crystal	method	remark	result
melt-quenched amorphous Sn0.4In0.27Zr0.26W0.07O1.935	r2SCAN+rVV10	a learned potential made the glass	ρ 6.421 g/cm^3; Young's modulus 119 GPa; mean coordination of the cations 6.00; average bond length 2.101 Å; energy of formation -2.30 eV atom⁻¹
a-B14Co13Fe63Ti10	r2SCAN	a learned potential made the glass	ρ 7.218 g/cm^3; mean coordination number ⟨r⟩ 12.4; average bond length 2.529 Å; energy of formation -0.00926 eV atom⁻¹
melt-quenched amorphous SiAlOxNy (Si:Al = 73:27, O:N = 49:51)	r2SCAN+rVV10	a learned potential made the glass	ρ 2.894 g/cm^3; Young's modulus 177 GPa; mean coordination of the cations 4.08; average bond length 1.738 Å; energy of formation -1.97 eV atom⁻¹
melt-quenched amorphous ZrHfOxNy (Zr:Hf = 86:14, O:N = 81:19)	r2SCAN+rVV10	a learned potential made the glass	ρ 6.091 g/cm^3; Young's modulus 155 GPa; mean coordination of the cations 6.27; average bond length 2.142 Å; energy of formation -3.26 eV atom⁻¹
melt-quenched amorphous Sb23Se65Si12	a learned potential	-	ρ 4.422 g/cm^3; total atom concentration 32.20 atoms/nm³
melt-quenched amorphous HfMgSiOxNy (Hf:Mg:Si = 63:22:15, O:N = 79:21)	r2SCAN+rVV10	a learned potential made the glass	ρ 7.514 g/cm^3; Young's modulus 131 GPa; mean coordination of the cations 5.41; average bond length 2.046 Å; energy of formation -3.01 eV atom⁻¹
melt-quenched amorphous Hf0.69Y0.31O1.845	r2SCAN+rVV10	a learned potential made the glass	ρ 8.374 g/cm^3; Young's modulus 146 GPa; mean coordination of the cations 6.58; average bond length 2.178 Å; energy of formation -3.80 eV atom⁻¹
melt-quenched amorphous Pb0.35Bi0.29Si0.19La0.17O1.42	r2SCAN+rVV10	a learned potential made the glass	ρ 7.172 g/cm^3; Young's modulus 43.9 GPa; mean coordination of the cations 4.82; average bond length 2.247 Å; energy of formation -2.12 eV atom⁻¹